Simulation summary

PtRu$_3$ intermetallic (Pm$\bar{3}$m), on the lattice of PtCu3 / TPSS / DOS within ~0.2 eV of E$_F$: 0.852 states/eV per atom / ⟨v$_F$⟩: 7.002 10⁵ m/s
TiTaW$_2$Si$_2$ (titanium tantalum tungsten silicide) (Fmm2) / r2SCAN / DOS within ~0.2 eV of E$_F$: 0.705 states/eV per atom / direction-averaged ω$_p$: 4.132 eV / directionally averaged resistivity–mean free path product: 11.45 10⁻¹⁶ Ω m²